Calculated properties

| crystal | space group | functional | result |
|---|---|---|---|
| C$_{11}$H$_{15}$N$_{5}$O$_{2}$ | P-1 | r²SCAN+rVV10 | formation energy -0.23 eV per atom |
| Hg$_{3}$MgCl$_{8}$ | R-3m | r²SCAN+rVV10 | electron density of states mass 0.39 m_e; effective density of conduction states at 300 K 6.1e+18 per cm³; distance to the next conduction band 0.45 eV; hole mass 2.3 m_e; hole density of states mass 5.5 m_e; effective density of valence states at 300 K 3.3e+20 per cm³ |